crystal	space group	system	theory	remark	result
zinc blende gallium arsenide	-	(B_Ga + V_As) complex, 0 charge state, S = 1/2, symmetry close to Cs	HSE06	this charge is never the stable one	sum of As atomic spin populations 0.13 electrons; sum of B atomic spin populations 0.61 electrons; sum of Ga atomic spin populations 0.26 electrons
rutile GeO2	P42/mnm	As on Ge's site next to N on O's site, charge +1, spin 1/2, about Cs symmetry	HSE06	-	sum of As atomic spin populations -0.01 electrons; sum of Ge atomic spin populations -0.01 electrons; sum of N atomic spin populations 0.89 electrons; sum of O atomic spin populations 0.13 electrons
4H-silicon carbide	P63mc	(As_Si + Be_Si) complex, 4H, charge 0, S = 1/2, hexagonal and quasi-cubic Si sites, approx. C1 symmetry	DD-PBE0 on HSE06 geometries	-	sum of As atomic spin populations 0.00 electrons; sum of Be atomic spin populations 0.06 electrons; sum of C atomic spin populations 0.89 electrons; sum of Si atomic spin populations 0.05 electrons
wurtzite GaN	P63mc	As on N's site next to Cd on Ga's site, charge 0, spin 1/2, about Cs symmetry	HSE06	-	sum of As atomic spin populations 0.49 electrons; sum of Cd atomic spin populations 0.10 electrons; sum of Ga atomic spin populations 0.04 electrons; sum of N atomic spin populations 0.37 electrons
alpha-quartz silica	-	(As_Si + Ga_Si) complex, defect charge +1, electron spin 1/2, point symmetry ~C1	DD-PBE0 on HSE06 geometries	HSE06, which gave the structure, may spread the hole too far	sum of As atomic spin populations 0.00 electrons; sum of Ga atomic spin populations -0.01 electrons; sum of O atomic spin populations 1.02 electrons; sum of Si atomic spin populations -0.01 electrons